{"formula": "NaTlCdTe2", "sg": "C2/m", "case": "Li substituting for Cd, 1 in 6", "xc": "vdW-DF", "remark": "doubtful: it includes the strain energy of another functional's geometry", "substitution energy [eV]": -0.27}